Calculated properties

A surface Mo atom (bonded to 10 Mo, and to Si of the adsorbate; 0.1 Å above the adsorbate-free surface's top heavy atom) beside reacted SiI4 (split into Si (on Mo) and 4 × I (on Mo)) on bare Mo(110) (coverage 0.89 per nm²) was studied in PBEsol ΔSCF on r2SCAN+rVV10 geometries (remark: its lab check passed, but had no case like this; other products may be lower), where its Mo 3d5/2 core-level binding energy (CLBE, Fermi-level reference, aligned to one measured peak) equals 227.77 eV and its binding energy offset of the molybdenum 3d5/2 photoemission peak from the substrate's own peak equals -0.12 eV.